Crystal, Case, Theory, net Bader charge of the adsorbate [e], ΔΦ (after minus before adsorption) [eV], Maximum harmonic vibrational wavenumber of the adsorbate [1/cm]
incoming H atom adsorbed on Mo(321) with 7.2 Br per nm² already on the surface, surface cell area 1.11 nm², rev-vdW-DF2, -0.43, 0.01, 1132